First-principles data

[rev-vdW-DF2] Al(acac)(CH3)2 adsorbed on Al/Co-terminated CoAl(110), acac: acetylacetonate: shortest bond from adsorbate Al to surface Co = 2.44 Å, shortest bond from adsorbate Al to surface Al = 2.70 Å, shortest bond from adsorbate C to surface Co = 2.03 Å, shortest bond from adsorbate C to surface Al = 2.38 Å, shortest bond from adsorbate H to surface Co = 1.63 Å, shortest bond from adsorbate O to surface Al = 1.89 Å